{"formula": "IrCl(CO)3* → Ir(CO)3* + Cl* on Ir(111) already carrying 15.5 × 10¹⁴ Zn adatoms/cm²", "case": "1.03 nm² cell", "xc": "harmonic transition-state theory on RPBE//rev-vdW-DF2", "remark": "DFT didn't follow the whole path; may be too fast, as any rise to the separated fragments isn't counted", "log10 of the reactive sticking probability at 300 °C": -5.9}
{"formula": "the reaction Mo(CH2CHCH2)Cp(CO)2* → Mo(CH2CCH2)Cp(CO)2* + H* on Mo(321) precovered with 1.8 (Cp) per nm²", "case": "1.67 nm² cell", "xc": "harmonic transition-state theory on rev-vdW-DF2", "remark": "this method missed its lab check on clean surfaces' barriers; may be too fast, as any rise to the separated fragments isn't counted", "log10 of the reactive sticking probability at 300 °C, assuming no blocking by the layer": 0.0}
{"formula": "AlCl3* → AlCl2* + Cl* on the Al-terminated RuAl(100) surface with 2.5 acac/nm² preadsorbed", "case": "1.61 nm² cell, acac: acetylacetonate", "xc": "harmonic transition-state theory on optB88-vdW//rev-vdW-DF2", "remark": "the same calculation in rev-vdW-DF2 missed its lab check on clean surfaces' barriers; the saddle has no imaginary mode on a rigid slab; any barrier to entering the layer is left out; may be too fast, as any rise to the separated fragments isn't counted", "log10 of the reactive sticking probability at 300 °C, assuming no blocking by the layer": 0.0}
{"formula": "reaction Ru(CH3)Cp(CO)2* → RuCp(CO)2* + CH3* on Ru(0001) precovered with 10.1 O per nm²", "case": "1.59 nm² cell", "xc": "harmonic transition-state theory on RPBE//rev-vdW-DF2", "remark": "any barrier to entering the layer is left out; may be too fast, as any rise to the separated fragments isn't counted", "log10 of the reactive sticking probability at 300 °C, assuming no blocking by the layer": -20.4}
{"formula": "the reaction Si3H8* → SiH3SiH2* + SiH3* on Si-terminated IrSi(011) (axes b < a < c) precovered with 5.1 F per nm²", "case": "1.57 nm² cell", "xc": "harmonic transition-state theory on rev-vdW-DF2", "remark": "this method missed its lab check on clean surfaces' barriers; the surface itself rearranges; any barrier to entering the layer is left out; only an estimate, as no saddle converged; further bonds break past the saddle", "log10 of the reactive sticking probability at 300 °C, assuming no blocking by the layer": -0.6}
{"formula": "the reaction HCOOH* → HCOO* + H* on Rh(111) precovered with 3.0 PF3 per nm²", "case": "1.01 nm² cell", "xc": "harmonic transition-state theory on rev-vdW-DF2", "remark": "this method missed its lab check on clean surfaces' barriers; any barrier to entering the layer is left out", "log10 of the reactive sticking probability at 300 °C, assuming no blocking by the layer": -0.1}
{"formula": "Co(CO)4* → Co(CO)3* + CO* on CO-precovered (4.4 nm⁻²) Al/Co-terminated CoAl(110)", "case": "0.91 nm² cell", "xc": "harmonic transition-state theory on optB88-vdW//rev-vdW-DF2", "remark": "the same calculation in rev-vdW-DF2 missed its lab check on clean surfaces' barriers; no saddle, as the path falls straight to the products; may be too fast, as any rise to the separated fragments isn't counted", "log10 of the reactive sticking probability at 300 °C, assuming no blocking by the layer": 0.0}
{"formula": "reaction Cu(iPr-amd)* → Cu* + iPr-amd* on Al-terminated θ-CuAl2(001) precovered with 5.5 C2H5 per nm²", "case": "1.83 nm² cell, iPr-amd: N,N'-diisopropylacetamidinate", "xc": "harmonic transition-state theory on rev-vdW-DF2", "remark": "this method missed its lab check on clean surfaces' barriers; the surface itself rearranges; the layer rearranges into a higher form than its reference, and a lower one may exist; may be too fast, as any rise to the separated fragments isn't counted", "log10 of the reactive sticking probability at 300 °C, assuming no blocking by the layer": -0.5}